{"compound": "aqueous conversion of [Co(C2H8N2)3]²⁺ (octahedral, quartet, ligand bound by 6 amine N) to [Co(C2H8N2)3(H2O)]²⁺ (octahedral, quartet, ligand bound by 5 amine N)", "system": "balanced by liquid water; ligand, in any protonation state: ethylenediamine", "method": "PBE0-D3(BJ)/SMD//B3LYP-D4 with no outer waters", "remark": "not checked against measurements", "standard Gibbs energy difference (products − reactants) at 25 °C [kJ mol⁻¹]": 29.4}